Computed values

## ordered PtS1.5Te0.5 in P3m1, no. 156, (0001) biaxial strain, ε = +3%
HSE06+D3(BJ) results
lowest optical phonon frequency at Γ (imaginary shown as negative): 53.05 cm-1

## bismuth tungstate (Bi2WO6) in Aea2, no. 41, under uniaxial strain of -0.75% in the [010] direction
DFT (r2SCAN) results
lowest optical phonon frequency at Γ (imaginary shown as negative): -34.24 cm-1
mean electronic dielectric constant ε∞: 5.666
isotropically averaged refractive index n(λ → ∞): 2.380

## ordered MgSi0.5Sn0.5 in I4/mmm, no. 139
DFT-PBEsol results
lowest optical phonon frequency at Γ (imaginary shown as negative): 88.10 cm-1

## Mn2Co3Ga in Cmmm
DFT (r2SCAN) results
lowest optical phonon frequency at Γ (imaginary shown as negative): 124.7 cm-1

## MoNi2 in P6/mmm
WC results
lowest optical phonon frequency at Γ (imaginary shown as negative): 46.09 cm-1

## Ag8Al in I4/mmm
DFT (r2SCAN) results
lowest optical phonon frequency at Γ (imaginary shown as negative): 77.98 cm-1

## ordered Si0.5Sn0.5 in Amm2, no. 38
DFT (LDA) results
lowest optical phonon frequency at Γ (imaginary shown as negative): 33.93 cm-1

## KAlSe2 in I4/mcm
DFT (r2SCAN) results
lowest optical phonon frequency at Γ (imaginary shown as negative): 79.54 cm-1
mean κ_lat (T = 300 K): 2.975 W/m·K
300 K lattice thermal conductivity (LTC) transverse to the c axis: 1.223 W/m·K
κph ∥ c at 300 K: 6.478 W/m·K
orientation-averaged phonon thermal conductivity at 300 K for isotopically pure material: 3.029 W/m·K

## BaCaBeSb2 in Cmc21
PET-MAD-S 1.6+D3(BJ) (machine-learned potential) results
lowest optical phonon frequency at Γ (imaginary shown as negative): 57.70 cm-1

## 2H-WSe2 in P63/mmc, +6.75% shear strain between [1-100] and [11-20]
HSE06+D3 results
lowest optical phonon frequency at Γ (imaginary shown as negative): 19.97 cm-1

## Ba5In in P4/mmm, -1.2% biaxial strain in the (100) plane
hybrid DFT (HSE06) results
lowest optical phonon frequency at Γ (imaginary shown as negative): 21.91 cm-1

## ordered BeZnSe0.5Te1.5 in Cm, no. 8
DFT (r2SCAN) results
lowest optical phonon frequency at Γ (imaginary shown as negative): 52.66 cm-1
mean electronic dielectric constant ε∞: 7.102
isotropically averaged refractive index n(λ → ∞): 2.665

## NbS in Pm-3m
hybrid DFT (HSE06) results
lowest optical phonon frequency at Γ (imaginary shown as negative): -77.02 cm-1

## foordite tin niobate, -4.5% biaxial (001) strain at constant perpendicular cell length
DFT-PBEsol results
lowest optical phonon frequency at Γ (imaginary shown as negative): 70.42 cm-1
mean electronic dielectric constant ε∞: 7.591
isotropically averaged refractive index n(λ → ∞): 2.755

## GaSrB2O6 in R-3, no. 148
PET-OMat-S (machine-learned potential) results
lowest optical phonon frequency at Γ (imaginary shown as negative): 119.8 cm-1

## LiBeBi in P63mc
PET-OMAD-S+D3(BJ) (machine-learned potential) results
lowest optical phonon frequency at Γ (imaginary shown as negative): 71.64 cm-1
mean κ_lat (T = 300 K): 11.14 W/m·K
300 K lattice thermal conductivity (LTC) transverse to the c axis: 9.082 W/m·K
κph ∥ c at 300 K: 15.26 W/m·K
orientation-averaged phonon thermal conductivity at 300 K for isotopically pure material: 11.18 W/m·K

## AlAu2Zn in P4/mmm, no. 123
DFT-PBEsol results
lowest optical phonon frequency at Γ (imaginary shown as negative): 46.50 cm-1

## Sr2CaSbBr2Cl in P4/mmm
rev-vdW-DF2 results
lowest optical phonon frequency at Γ (imaginary shown as negative): 30.08 cm-1

## Ni2Ta3 in I4/mmm, no. 139
EAM (force field) results
lowest optical phonon frequency at Γ (imaginary shown as negative): 84.09 cm-1

## MgY2Au in P4/mmm
HISS results
lowest optical phonon frequency at Γ (imaginary shown as negative): 74.43 cm-1

## Ta3ZrGe2 in Fmm2, no. 42
PET-OMat-S (machine-learned potential) results
lowest optical phonon frequency at Γ (imaginary shown as negative): 84.93 cm-1

## GaMn3Hf2 in R-3m, no. 166, (0001) biaxial strain, ε = +0.5%
DFT-PBEsol results
lowest optical phonon frequency at Γ (imaginary shown as negative): 105.8 cm-1

## Ag3RbSe2 in P-3m1, no. 164
DFT-PBEsol results
lowest optical phonon frequency at Γ (imaginary shown as negative): 46.49 cm-1
mean electronic dielectric constant ε∞: 5.629
mean κ_lat (T = 300 K): 0.611 W/m·K
300 K lattice thermal conductivity (LTC) transverse to the c axis: 0.788 W/m·K
κph ∥ c at 300 K: 0.256 W/m·K
orientation-averaged phonon thermal conductivity at 300 K for isotopically pure material: 0.612 W/m·K

## F in Cmce
HSE06+D3 results
lowest optical phonon frequency at Γ (imaginary shown as negative): 34.43 cm-1

## Ba4Pd4Te3Se in Imm2, +3% biaxial strain in the (010) plane
PET-OMat-S (machine-learned potential) results
lowest optical phonon frequency at Γ (imaginary shown as negative): 16.23 cm-1

## Sn3AlLu2O6 in C2/m, no. 12, keeping the Lu2ScSn3O6 lattice
DFT-PBEsol results
lowest optical phonon frequency at Γ (imaginary shown as negative): 46.45 cm-1

## zircon-type bismuth vanadate, under uniaxial strain of +0.8% in the [100] direction
PBE0 results
lowest optical phonon frequency at Γ (imaginary shown as negative): 36.29 cm-1

## orthorhombic nickel germanide
DFT-PBEsol results
lowest optical phonon frequency at Γ (imaginary shown as negative): 105.8 cm-1

## SnCaNa2Br6 in R3, no. 146
DFT-PBEsol results
lowest optical phonon frequency at Γ (imaginary shown as negative): 44.47 cm-1
mean electronic dielectric constant ε∞: 3.765
isotropically averaged refractive index n(λ → ∞): 1.940
optical anisotropy Δn (ne − no): 0.006

## yttrium niobate (YNbO4) in C2/m, no. 12
DFT (r2SCAN) results
lowest optical phonon frequency at Γ (imaginary shown as negative): -47.99 cm-1
mean electronic dielectric constant ε∞: 3.978
isotropically averaged refractive index n(λ → ∞): 1.994

## AgMgCsS2 in Cmme, no. 67, +3% biaxial (010) strain at constant perpendicular cell length
hybrid DFT (HSE06) results
lowest optical phonon frequency at Γ (imaginary shown as negative): 14.80 cm-1

## ordered Hf1.5Zr0.5BiP in P3m1, no. 156
DFT-PBEsol results
lowest optical phonon frequency at Γ (imaginary shown as negative): 70.14 cm-1